Simulation summary

HSE06 run on tetragonal SrMgSb in I4/mmm, at the lattice parameters of CaMgSb finished: electronic density of states near the Fermi level (within about 0.2 eV) = 0.185 states/eV per atom
PET-OMat-S (machine-learned potential) run on tetragonal MgCoPt₂B in P4/mmm, at the lattice parameters of MgCoNi₂B finished: bulk modulus B = 380 GPa
PBEsol run on orthorhombic Na₂CdBr₄ in Cmmm, under uniaxial strain of -1.5% in the [001] direction finished: volume = 29 A^3/atom
B3LYP run on rhombohedral Hf₂PtNiSi₂ in R3m, at the lattice parameters of Ti₂PtNiSi₂ finished: calculated energy gap = 1.8 eV
r2SCAN run on cubic TiCu₂Al in Fm-3m finished: single-crystal elastic constant C44 = 109.9 GPa, isotropic Poisson ratio (VRH) = 0.305, longitudinal acoustic velocity (polycrystalline average) = 6.167 km s⁻¹, isotropic aggregate V_S = 3.264 km s⁻¹, elastic Debye temperature θ_D = 457.6 K
PBEsol run on tetragonal Mn₅Fe₄Ni in P4/mmm finished: electronic density of states near the Fermi level (within about 0.2 eV) = 1.127 states/eV per atom, spin polarization P close to the Fermi level = 49.97 %, maximum site-projected spin moment = 2.765 Bohr magnetons, spin-orbit-induced magnetic anisotropy energy (positive for an easy axis) = -0.021 meV/atom, K_u = -0.306 MJ/m³, orbital magnetic moment of the most magnetic element = 0.014 Bohr magnetons
MACE-MPA-0 (machine-learned potential) run on In5GaP3As3 in Cm finished: polycrystalline shear modulus in the Voigt-Reuss-Hill approximation = 26.13 GPa, E_VRH = 68.73 GPa, isotropic Poisson ratio (VRH) = 0.315, empirically predicted hardness H_V = 3.946 GPa, longitudinal acoustic velocity (polycrystalline average) = 4.442 km s⁻¹, isotropic aggregate V_S = 2.308 km s⁻¹
r2SCAN+rVV10 run on tetragonal Pd₁₂AuSn₃ in P4/mmm finished: electronic density of states near the Fermi level (within about 0.4 eV) = 0.692 states/eV per atom